Simulation summary

With PBEsol ΔSCF on r²SCAN+rVV10 geometries, we obtain for a surface Hf atom (bonded to 6 O, and to Cl of the adsorbate; 1.4 Å below the adsorbate-free surface's top heavy atom; Hf-O 2.07 to 2.13 Å, Hf-adsorbate Cl 2.93 Å; one of 2 alike) beside the adsorbed product of the step SiCl3* → SiCl2* + Cl* (earlier: Si2Cl6 dissociates at its bond to SiCl3; SiCl3 = trichlorosilyl) on bare, unpassivated (-111) surface of the monoclinic polymorph of HfO2 (surface coverage 0.76 nm⁻²) (remark: its lab check passed, but had no case like this; the product may have lower forms; less sure for a transition metal in a compound) a Hf 4f7/2 core-level shift with respect to the substrate line of 0.07 eV.